{"formula": "monoclinic HfO2", "sg": "P21/c", "case": "Ba on Hf's site next to Ta on Hf's site, net spin 1 μB at charge 0 and 0 μB at charge -1, in a metastable form at charge -1", "xc": "DD-r2SCAN", "remark": "one charge is never the lowest (negative U); such values missed their lab check", "free-to-bound emission linewidth at 0 K (electron capture in charge state 0) [eV]": 0.56}
{"formula": "β-Si3N4(0001) with 6.0 × 10¹⁴ Si-H and 6.0 × 10¹⁴ NH cm⁻²", "case": "etch step (*N)2(*NH)SiH + HF(g) + NH3(g) → (*N)(*NH)SiHF + *NH + NH3(g) (HF breaking the Si-N back bond (to *N), with NH3 as the proton's relay), A_cell = 1.50 nm²", "xc": "RPBE//r2SCAN+rVV10", "remark": "not checked against measurements", "E(slab with both reactants co-adsorbed) − E(slab) − ΣE(isolated molecules) [eV]": -0.57, "ΔE (separated reactants → separated products) [eV]": 0.58, "net energy change from separated reactants to separated products at the best site located [eV]": -0.15, "reaction energy from separated reactants to adsorbed products [eV]": 0.51}
{"formula": "alpha-quartz SiO2", "sg": "P3221, #154", "case": "sulfur atom occupying an oxygen lattice site next to an interstitial hydrogen atom, charge 0, spin 1/2, about C1 symmetry, nucleus: O with 2 Si at 1.60 to 1.61 Å, 2.4 Å from the atom with the most spin", "xc": "PBEsol on HSE06 geometries", "remark": "this charge is never the stable one", "isotropic part of the ¹⁷O hyperfine tensor [MHz]": -29.3, "A_dip(¹⁷O) (A∥ = A_iso + 2A_dip) [MHz]": -3.80, "nuclear quadrupole coupling constant of ¹⁷O [MHz]": -5.31, "Voronoi spin population of the atom [electrons]": 0.025}
{"formula": "reaction Pt(MeCp)(CH3)3(g) + 13 O2(g) → Pt(s) + 9 CO2(g) + 8 H2O(g)", "xc": "CCSD(T) with measured sublimation enthalpies", "ΔH_r at 298 K [eV]": -58.49}
{"formula": "decomposition step of surface-bound cyclic C(CHO)CHCHCHCH to cyclic C(CO)CHCHCHCH plus adsorbed H on Rh(100)", "xc": "optB88-vdW//rev-vdW-DF2", "remark": "not checked against measurements", "surface reaction energy ΔE, each adsorbate in its own cell [eV]": 0.09}
{"formula": "Ga-Zn-O in the amorphous phase (Ga:Zn at. ratio 1:5)", "case": "Zn atom (bonded to 4 O; 2.92 Å from the defect) at interstitial H (charge -1; as a hydroxyl; nearest metals Zn at 2.5 Å, Zn at 2.6 Å, Zn at 2.7 Å, Zn at 2.8 Å and Zn at 2.9 Å)", "xc": "r2SCAN", "remark": "not checked against measurements; a learned potential made the glass; metals trap two of the electrons, and in HSE06 such forms are almost never as stable as charge +1; includes a lasting rearrangement of the glass; without the cell's charged background, about 0.2 eV higher per unit of positive charge; with the core hole its sign may differ", "initial-state ΔBE(Zn 1s) vs. the Zn mean in the defect-free film [eV]": -0.46, "defect-induced initial-state shift in the Zn 1s binding energy of the same atom [eV]": -0.16}
{"formula": "single hydrogen atom substituted into the copper lattice 3.6 Å beneath the (100) face", "case": "H sitting off-center within the vacancy, E_f of the vacancy included", "xc": "rev-vdW-DF2", "remark": "this method missed its lab check on pure metals", "substitution energy E_sub, H on Cu site, μ_H = ½ μ(H2, gas), μ_Cu = μ(bulk Cu) [eV]": 1.31, "E_seg (vs. equivalent site 5.4 Å deep, negative when this site is preferred) [eV]": 0.03}
{"formula": "amorphous In-Ga oxide (In:Ga = 3:1)", "case": "O atom (neighbours In at 2.22 Å (which has 5 O), In at 2.22 Å (5 O), In at 2.23 Å (5 O), In at 2.25 Å (6 O); 2.55 Å from the defect) at an O vacancy holding one H (charge +1; as H on metal; the missing O was bonded to 4 In; nearest metals In at 2.0 Å, In at 2.2 Å, In at 2.4 Å, In at 2.6 Å and In at 3.3 Å)", "xc": "r2SCAN", "remark": "not checked against measurements; a learned potential made the glass; without the cell's charged background, about 0.2 eV higher per unit of positive charge; with the core hole its sign may differ", "initial-state ΔBE(O 1s) vs. the O mean in the defect-free film [eV]": 0.66, "defect-induced initial-state shift in the O 1s binding energy of the same atom [eV]": 0.41}
{"formula": "non-crystalline In2O3", "case": "O atom (bonded to 4 In; 3.82 Å from the defect) at interstitial H (charge -1; as a hydroxyl; nearest metals In at 2.6 Å, In at 2.7 Å, In at 2.7 Å, In at 2.9 Å and In at 2.9 Å)", "xc": "HSE06 on r2SCAN geometries", "remark": "such values missed their lab check; a learned potential made the glass; metals trap two of the electrons, and in HSE06 such forms are almost never as stable as charge +1; includes a lasting rearrangement of the glass", "nuclear quadrupole coupling constant C_Q of ¹⁷O [MHz]": -1.43}
{"formula": "Au", "sg": "Fm-3m, #225", "case": "freestanding NW (wire axis ∥ [110], D = 2.3 nm), 69 atoms per period", "xc": "r2SCAN", "average bond length change upon relaxation from the ideal cut [%]": -0.5, "maximum internuclear distance across the wire [Å]": 22.6}
{"formula": "glassy GeSe", "case": "reaction Ge-Se + H2 → Ge-H + H-Se of one molecule with one Ge-Se bond, attack at the Ge of one GeSe3 unit, 2.52 Å bond taken as typical, leaving Se shared by 2 Ge with a bridging angle of 109°", "xc": "rev-vdW-DF2 on r2SCAN+rVV10 geometries", "remark": "barely checked against measurements; a learned potential made the glass; probably about 0.2 eV too low, to judge by coupled cluster on molecules; the attacked bond doesn't fully break", "activation energy E_a from the lowest-energy pre-reaction state at the bond [eV]": 1.43}
{"formula": "amorphous In-Zn oxide (In:Zn = 1:2)", "case": "H on metal at an O vacancy holding two H (charge 0)", "xc": "r2SCAN", "remark": "such values missed their lab check, which had only other elements; a learned potential made the glass; some sites include a lasting rearrangement of the glass", "²H C_Q magnitude (mean of 16 sites) [MHz]": 0.051, "lowest absolute value of C_Q(²H) across 16 sites [MHz]": 0.035, "magnitude of the ²H NQCC C_Q, highest of 16 sites [MHz]": 0.096, "site-to-site variation in the absolute ²H quadrupole coupling constant C_Q (1σ, 16 sites) [MHz]": 0.014, "average absolute quadrupolar coupling constant C_Q of H-2, 8 sites bonded to 1 In and 1 Zn [MHz]": 0.054, "average absolute quadrupolar coupling constant C_Q of H-2, 3 sites bonded to 1 In and 2 Zn [MHz]": 0.048}
{"formula": "the aqueous cleavage of the Si-O bond of Si(CH3)(OH)2-OSiH3 (a cluster model of a low-k organosilicate) by HF2⁻", "case": "no further explicit waters, etchant at 1 mol/L, associative path", "xc": "r2SCAN-D4/SMD//B3LYP-D4", "remark": "this method missed its lab check; the change with temperature is unreliable; with so few waters the barrier may be far off", "common logarithm of the transition-state theory (TST) rate per bond per second in 1 molar etchant at 80 °C": 5.5}
{"formula": "Al3 Ni2", "sg": "P-3m1, #164", "case": "N at a vacancy trap on the Ni sublattice, N neighboring 4 Al, incl. Ni vacancy formation, μ_N from NH3 with H2 as product, μ_Ni from pure Ni", "xc": "RPBE on rescaled r2SCAN geometries", "remark": "not checked against measurements", "dissolution energy neglecting zero-point vibrations [eV]": 2.70, "E_sol incl. r2SCAN ZPE [eV]": 2.28}
{"formula": "uncovered (10-10) surface of hexagonal wurtzite-type ZnO", "case": "ordered monolayer of the phosphonic acid C11H26NO3P (R-PO(OH)2 → RPO3H* + H*, R = 11-aminoundecyl, H* on a surface anion), packing density 2.39 molecules/nm², 2 per supercell", "xc": "rev-vdW-DF2", "remark": "this kind of calculation missed its lab check; protons moved, so the layer isn't quite the equation's product", "SAM thickness (uncoated surface's top atom to molecules' top atom, H atoms excluded) [Å]": 10.1}
{"formula": "Si dangling bond (backed by three C) with added S near the interface of nitrided SiO2 on the polar faces of 4H-SiC", "case": "nitrided SiO2/4H-SiC interface 1 (Si face, (0001)), 0.7 Å into the 4H-SiC", "xc": "r2SCAN", "remark": "one site in one model; shallow levels aren't counted; a lower structure may be missing; the passivant also bonds to other atoms; its depth differs with its charge", "stable charge state q at E_F = E_V (4H-SiC) [e]": 1, "stable charge state at the CBM of 4H-SiC [e]": -1}
{"formula": "polar Pca2₁ phase of HfO2 with 18.8 cat.% Tb and compensating vacancies on 4.69% of O sites", "case": "0 GPa, Hf26Tb6O61 quasirandom supercell, single configuration, single domain, 1-axis on the long axis, 3-axis on the polarization vector as defined from cubic fluorite", "xc": "r2SCAN+rVV10", "remark": "the polar phase is strongly distorted", "clamped-ion piezoelectric constant e33 [C m⁻²]": 0.33, "e33, ionic part [C m⁻²]": -1.18, "C33 (clamped-ion) [GPa]": 432}
{"formula": "N1 Zr1", "sg": "Fm-3m, #225", "case": "under uniaxial tension along [221], all other stress components relaxed", "xc": "r2SCAN", "remark": "not checked against measurements", "engineering tensile strain at peak stress [%]": 30}
{"formula": "Ga-Zn-O in the amorphous phase (Ga:Zn at. ratio 1:1)", "case": "36 Ga atoms, defect-free, melt-quenched sample 8", "xc": "r2SCAN", "remark": "such values missed their lab check; a learned potential made the glass", "site-averaged absolute value of C_Q for ⁷¹Ga (all Ga sites) [MHz]": 13.9, "mean absolute ⁷¹Ga quadrupolar coupling constant C_Q over the 28 sites coordinated by 4 O atoms [MHz]": 13.8, "mean absolute ⁷¹Ga quadrupolar coupling constant C_Q over the 8 sites coordinated by 5 O atoms [MHz]": 14.3}
{"formula": "Mo", "sg": "Im-3m, #229", "case": "platinum atoms randomly occupying molybdenum lattice sites, 3.0 for every 100 atomic sites of the perfect crystal", "xc": "r2SCAN on PBEsol geometries", "approximate Mo share of the projected DOS at the Fermi level [%]": 95, "approximate Pt share of the projected DOS at the Fermi level [%]": 5}
{"formula": "gaseous GaCp3", "case": "name: tris(cyclopentadienyl)gallium", "xc": "binary-encounter-Bethe (BEB) theory on Hartree-Fock orbitals with an ωB97M-V threshold", "remark": "not checked against measurements", "10 eV total electron ionisation (EI) cross-section [Å²]": 1.50, "12 eV total electron ionisation (EI) cross-section [Å²]": 3.69, "15 eV total electron ionisation (EI) cross-section [Å²]": 7.03, "20 eV total electron ionisation (EI) cross-section [Å²]": 14.1, "30 eV total electron ionisation (EI) cross-section [Å²]": 24.9, "50 eV total electron ionisation (EI) cross-section [Å²]": 33.8}
{"formula": "ordered In0.25Al0.75As", "sg": "P-43m, #215", "case": "palladium atom occupying an aluminum lattice site, atomically ordered alloy", "xc": "HSE06", "Pd–As nearest-neighbour bond length for charge -2 [Å]": 2.47, "displacement of Pd from the lattice site in charge state -2 [Å]": 0.05}
{"formula": "InGaZnO4 in a low-density amorphous state at 5.24 g/cm³", "case": "O atom (neighbours Ga at 1.85 Å (which has 4 O), In at 2.02 Å (5 O), In at 2.08 Å (5 O)), quenched sample no. 6, free of defects, convolved with a 1 eV broadening function, energies calibrated on the observed peak of ZnO", "xc": "LAK with a full core hole on r2SCAN geometries", "remark": "not checked against measurements; a learned potential made the glass", "O K-edge XANES peak height (absolute cross section, peak 1 of 4) [Mb]": 0.70, "X-ray absorption cross-section σ at the 2nd of 4 O K-edge peaks [Mb]": 0.80, "oxygen K-edge X-ray absorption cross section at peak 3 of 4 [Mb]": 0.97, "cross section at the 4th of 4 maxima in the O K-edge XANES [Mb]": 0.32}
{"formula": "Ru", "sg": "P63/mmc, #194", "case": "Cu-S complex formed by replacing two Ru atoms with one Cu and one S, supercell of 96 sites, pair distance 2.99 Å, ideal sites 2.65 Å apart, 2 shared host neighbours", "xc": "RPBE on rescaled r2SCAN geometries", "remark": "the same calculation in r2SCAN missed its lab check on indium's pairs in Cu and Ag", "pair binding energy (positive when binding is favorable) [eV]": 0.370}
{"formula": "SnS2-supported SnSSe layer (S-Sn-Se bottom to top) in the registry halfway between AbC AcB and AbC BaC", "case": "atomic planes listed from the bottom, A/B/C for anions, layers strained to share one in-plane unit cell", "xc": "HSE06-D3(BJ) on r2SCAN+rVV10 geometries", "remark": "not checked against measurements", "potential step ΔV (upper minus lower vacuum) [mV]": 317.2}
{"formula": "Al4 Ca1", "sg": "I4/mmm, #139", "case": "defect formed when C substituted on the Ca site rearranges", "xc": "RPBE", "remark": "not checked against measurements; a host atom left its site as it relaxed; may depend on the cell's size", "defect formation energy relative to the lowest-energy C site at the Al-rich limit where a native defect becomes spontaneous [eV]": 0.11, "defect formation energy relative to the lowest-energy C site at the Ca-rich limit where a native defect becomes spontaneous [eV]": 2.98, "E_f − E_f,min for C sites at mid-range chemical potentials [eV]": 1.39}
{"formula": "Mn(C2O4)2(H2O)2²⁻ (aq)", "case": "distorted octahedral, sextet, ligand bound by 4 carboxyl O; ligand, in any protonation state: oxalate", "xc": "ωB97M-V/SMD//B3LYP-D4 with no outer waters", "orbital energy of the HOMO [eV]": -8.371, "LUMO level (possibly a diffuse orbital) [eV]": 0.743, "ΔE_solv (continuum model) [kJ mol⁻¹]": -894.3, "electric dipole moment μ (centre-of-mass origin) [D]": 20.68}
{"formula": "first transition state in the aqueous oxidation of the Si-Si bond of Si(SiH3)3-SiH3 (a cluster model of silicon) by H2O2 with NH3", "case": "3 further explicit waters, etchant at 1 mol/L, its parts already together, multistep oxidation; at this point: Si-O forms", "xc": "B3LYP-D4/C-PCM", "remark": "the vibrations don't confirm a saddle", "r(Si–Si_leaving) [Å]": 2.342, "magnitude of the imaginary wavenumber [cm^-1]": 25}
{"formula": "initially bare GaN(10-10), after adsorbing 4.1 HBr per nm²", "case": "removal of one surface atom as GaBr3(g), 0.99 nm² cell", "xc": "r2SCAN+rVV10", "remark": "not checked against measurements; an upper bound", "ΔE_rem (minimum over sites found, any ligands supplied by the surface) [eV]": 9.03}
{"formula": "hydroxylated α-Al2O3(0001), with 15.3 bridging OH per nm²", "case": "etch step *Al + *OH + HF(g) + HF(g) → *Al-F + HF(g) + H2O(g) (HF turning OH into H2O, with a second HF as the proton's relay), 1.37 nm² cell", "xc": "r2SCAN+rVV10", "remark": "a surface atom is also pulled from its site", "length of the Al–F bond formed in the reaction, in the product geometry [Å]": 1.67}
{"formula": "non-crystalline In–Ga–Zn oxide with [In]:[Ga]:[Zn] = 10:1:1", "case": "hydroxyl's H at interstitial H (charge +1)", "xc": "HSE06 on r2SCAN geometries", "remark": "such values missed their lab check, which had only other elements; a learned potential made the glass; some sites aren't minima in HSE06; some sites include a lasting rearrangement of the glass", "mean abs(C_Q) of ²H over 13 sites where the attached O is coordinated by 3 In [MHz]": 0.234}
{"formula": "rock-salt MgO", "case": "boron atom occupying a magnesium lattice site next to a lithium atom occupying a magnesium lattice site, charge -1, spin 1/2, about Cs symmetry, nucleus: Mg with 6 O at 2.04 to 2.14 Å and 1 B at 2.51 Å, 2.51 Å from the atom with the most spin, mean of 2 alike", "xc": "HSE06", "remark": "the isotropic part lacks core polarization", "²⁵Mg principal hyperfine coupling constant of smallest magnitude [MHz]": -3.64, "intermediate-magnitude principal value of the ²⁵Mg hyperfine tensor [MHz]": -3.71, "principal value of A(²⁵Mg) with the greatest magnitude [MHz]": -4.10}